Computed values

r2SCAN+rVV10 run on amorphous SiO2 surface model (OH coverage = 4.1 nm⁻²), band of the antisymmetric C-H stretch of CH3 bonded to N (the 3rd highest in wavenumber of 3 such; 2 modes per cell) at the reacting site after the step O-H* + O-Hf(C5H5)(NMe2)2* → (O)2Hf(C5H5)(NMe2)* + HNMe2 (earlier: HfCp(NMe2)3 binds at O-H and loses NMe2 as HNMe2), in-plane cell area of 1.5 nm² (remark: one small patch, and a learned potential made the glass; the product may have lower forms) finished: average bond length for the stretching mode = 1.098 Å, Cartesian force constant of the bonded pair projected onto the bond axis = 28.3 eV/Å²
rev-vdW-DF2 run on H/Si(111) at 1 ML coverage (one H atop each surface Si), band of the Mo-Cl stretch of Cl bonded to Mo (mixed with the skeletal bend at Mo bonded to Cl, two O and Si; one mode per cell) at the reacting site after the step Si-H* + MoO2Cl2 → Si-MoO2Cl* + HCl, in-plane cell area of 1.2 nm² (remark: the product may have lower forms) finished: average bond length for the stretching mode = 2.262 Å
PBEsol run on β-Si3N4(0001) with 6.0 NH2 and 6.0 NH per nm², band of the Si-N stretch of NH2 bonded to Si (mixed with the motion of the slab's own bonds; 2 modes per cell) at the reacting site before the step N-H* + HfCp(NMe2)3 → N-Hf(C5H5)(NMe2)2* + HNMe2, 1.5 nm² cell finished: average bond length for the stretching mode = 1.732 Å